- CoPd3Ti8 (P4/mmm, No. 123): PBEsol+DMFT largest lasting moment of a d shell in the paramagnet 0.344 μB, largest instantaneous moment of a d shell 1.667 μB, mass enhancement of the quasiparticles 1.263
- AgCuFe2Pt6 (Cm, No. 8): PBEsol+DMFT calculated band gap 0.00 eV
- NbTe2 (P63/mmc, No. 194): vdW-DF3-opt2 density of states within about 0.4 eV of the Fermi level 0.668 states/eV per atom
- Se2Te (C2, No. 5): rev-vdW-DF2 (remark: doubtful: the gap is so narrow that the bands may be inverted) hole mass (harmonic mean over directions) 0.123 m_e
- Co6Ge6V (P6/mmm, No. 191): PET-OMat-S (machine-learned potential) lowest optical phonon at the zone centre (negative if imaginary) -97.54 cm⁻¹
- Br4GePb (C2, No. 5): SCAN+rVV10 volume 32.4 Å³ per atom
- NbSe4W (Cm, No. 8): rev-vdW-DF2 density of states within about 0.2 eV of the Fermi level 0.526 states/eV per atom
- Na3CrO4 (I-42m): LAK largest spin moment on one atom 1.000 μB
- MnPt9Y2 (I4/mmm, No. 139): PET-OMat-S (machine-learned potential) (remark: not the ground state) shear modulus (Hill average) 33.53 GPa, Young's modulus (Hill average) 94.10 GPa, elastic constant C11 236.2 GPa, elastic constant C12 113.4 GPa, elastic constant C13 131.6 GPa, elastic constant C33 230.9 GPa
- BaScSnF (P4/nmm): vdW-DF3-opt2 (remark: without LO-TO splitting) highest zone-center phonon frequency 224 cm⁻¹
- TiAg (Imma): DFT-HSE06 (remark: doubtful: it includes the strain energy of another functional's geometry) energy relative to the R-3m order -106.6 meV/atom
- CdHgMgS4Zn (Pmm2, No. 25): DFT-r2SCAN (remark: without LO-TO splitting) highest zone-center phonon frequency 371 cm⁻¹